Simulation summary

At the PBE level, Au4PbBi (I-4m2) (under -0.8% of biaxial strain in the (001) plane) shows an electronic DOS in a window of about ±0.4 eV centered on the Fermi energy of 0.337 states/eV per atom.
At the PBE level, the point defect V_Sb⁰ (site 1 of 2) in Al₂AsSb (#8) (32 atoms per supercell) shows a mean outward relaxation of the nearest neighbours around the defect of -0.214 Å and a maximum atomic displacement in the host lattice of 0.689 Å.
At the MACE-MPA-0+D3(BJ) (machine-learned potential) level, the (110) surface of zinc-blende InSb (F-43m) (9.1 Å film) shows a surface energy of 0.57 J/m^2.
According to r2SCAN, TiSiGe (#12) has an electronic DOS in a window of about ±0.4 eV centered on the Fermi energy of 0.293 states/eV per atom.